HSE06 gives the V_{C}-Al_{C} complex in diamond (C) (charge -1, spin 1, about D3d symmetry, nucleus: C with 4 C at 1.54 to 1.55 Å, 2.46 Å from the atom with the most spin, mean of 6 alike) an isotropic HFCC for ¹³C of 5.02 MHz, a dipolar ¹³C hyperfine coupling constant T (A∥ = a_iso + 2T) of 1.09 MHz, a Voronoi spin population of the atom of 0.015 electrons, an atomic s spin population ρ_s (PAW sphere) of 0.002 electrons and a PAW-sphere p spin population of the atom of 0.010 electrons.

HSE06 gives silicon-site vanadium complexed with silicon-site magnesium in 4H-SiC (4H polytype, charge +1, spin 1, on the hexagonal site of Si and the quasi-cubic site of Si, about Cs symmetry, nucleus: C with 4 Si at 1.88 to 1.90 Å, 2.9 Å from the atom with the most spin, mean of 2 alike) an isotropic HFCC for ¹³C of 5.08 MHz, a dipolar ¹³C hyperfine coupling constant T (A∥ = a_iso + 2T) of 3.08 MHz, a Voronoi spin population of the atom of 0.055 electrons, an atomic s spin population ρ_s (PAW sphere) of 0.003 electrons and a PAW-sphere p spin population of the atom of 0.034 electrons.